Simulation summary

r²SCAN run on Hf3Ge2 (100) [P4/mbm], 10.6 Å slab (remark: doubtful: it includes the strain energy of another functional's geometry) finished: surface energy = 2.31 J m⁻²
SevenNet-0 (machine-learned potential) run on orthorhombic CaZrO3 (100), 11.6 Å slab finished: surface energy = 1.08 J m⁻²
MACE-MPA-0 (machine-learned potential) run on MnP-type PdSi (010) [Pnma], 5.2 Å slab finished: surface energy = 1.30 J m⁻²
r²SCAN run on HfZr3N4 [Imm2], (100) surface, 6.3 Å film finished: surface energy = 2.53 J m⁻²
GGA-PBE run on ordered Sc0.5In0.5N (11-20) [R-3m], 8.1 Å slab (remark: doubtful: it includes the strain energy of another functional's geometry) finished: surface energy = 1.97 J m⁻²
vdW-DF-C09 run on WRuO4 (010) [Cmmm], 3.4 Å slab (remark: doubtful: it includes the strain energy of another functional's geometry) finished: surface energy = 1.20 J m⁻²
GGA-PBE run on ScTaGe4 [F222], (110) surface, 8.9 Å film finished: surface energy = 1.47 J m⁻²
WC run on MnBi (10-10) [P63/mmc], 7.5 Å slab finished: surface energy = 0.88 J m⁻²
DFT-LDA run on Pb2O3 (010) [P21/c], 5.8 Å slab (remark: doubtful: it includes the strain energy of another functional's geometry) finished: surface energy = 0.73 J m⁻²
GGA-PBEsol run on Ta2NbC3 (10-11) [P-62m], 7.5 Å slab finished: surface energy = 2.44 J m⁻²
PBE+D3 run on wurtzite InN [P63mc], (10-10) surface, 6.1 Å film finished: surface energy = 1.34 J m⁻²
PET-OMat-S (machine-learned potential) run on Ni3Ga4 [C2/m], (001) surface, 4.6 Å film finished: surface energy = 1.06 J m⁻²
rev-vdW-DF2 run on δ′-Ti2N (001) [I41/amd], 4.4 Å slab (remark: doubtful: it includes the strain energy of another functional's geometry) finished: surface energy = 1.97 J m⁻²
r²SCAN+D3(BJ)-ATM run on BP (11-20) [R-3m], 8.1 Å slab finished: surface energy = 2.30 J m⁻²
rigid-ion Morse (force field) run on rutile SnO2 [P42/mnm], (100) surface, 7.3 Å film finished: surface energy = 2.19 J m⁻²
GGA-PBE run on CSi3 (11-20) [R3m], 5.0 Å slab (remark: doubtful: it includes the strain energy of another functional's geometry) finished: surface energy = 1.03 J m⁻²
DFT-LDA run on MnP-type CoP (100), 10.0 Å slab (remark: doubtful: it includes the strain energy of another functional's geometry) finished: surface energy = 2.68 J m⁻²
GGA-PBEsol run on InGa5P6 (010) [Cm], 5.8 Å slab finished: surface energy = 0.89 J m⁻²
GGA-PBEsol run on NbMoB4 [P6/mmm], (11-20) surface, 7.7 Å film finished: surface energy = 2.72 J m⁻²
PET-OMat-S (machine-learned potential) run on CoCu2 [I4/mmm], (001) surface, 11.0 Å film finished: surface energy = 1.59 J m⁻²
GGA-PBE run on hcp Cd [P63/mmc], (0001) surface, 10.6 Å film finished: surface energy = 0.20 J m⁻² [experimental value: Cd (phase not stated): mean surface energy = 0.67 J/m² (573 K)]
PW91 run on Li3Al2GaO6 (10-10) [P31m], 4.6 Å slab (remark: doubtful: it includes the strain energy of another functional's geometry) finished: surface energy = 1.27 J m⁻²
GGA-PBE run on ordered In0.5Al0.5N (010) [Pmc21], 5.8 Å slab finished: surface energy = 1.35 J m⁻²
PET-OMat-S (machine-learned potential) run on B33 ZrNi (010) [Cmcm], 5.0 Å slab finished: surface energy = 1.29 J m⁻²
r²SCAN run on ordered ZnSe0.2Te0.8 (11-20) [R3m], 8.5 Å slab finished: surface energy = 0.30 J m⁻²
SCAN run on ScAlO3 (11-20) [R3c], 10.1 Å slab (remark: doubtful: it includes the strain energy of another functional's geometry) finished: surface energy = 1.75 J m⁻²
MACE-MPA-0 (machine-learned potential) run on ordered Hf0.75Zr0.25N (100) [Imm2], 4.7 Å slab finished: surface energy = 2.21 J m⁻²
WC run on ordered PtGe0.5Si0.5 (010) [Pmc21], 6.0 Å slab (remark: doubtful: it includes the strain energy of another functional's geometry) finished: surface energy = 1.88 J m⁻²
r²SCAN+rVV10 run on LaMnSi2 (001) [Cmcm], 4.0 Å slab (remark: doubtful: it includes the strain energy of another functional's geometry) finished: surface energy = 1.44 J m⁻²
PET-OMat-S (machine-learned potential) run on marcasite FeTe2 (001) [Pnnm], 11.5 Å slab finished: surface energy = 0.77 J m⁻²
DFT-LDA run on half-Heusler NiMnSb [F-43m], (110) surface, 6.2 Å film (remark: doubtful: it includes the strain energy of another functional's geometry) finished: surface energy = 1.74 J m⁻²
SevenNet-l3i5 (machine-learned potential) run on Sr2HfZrO6 (100) [I4/m], 5.8 Å slab finished: surface energy = 0.94 J m⁻²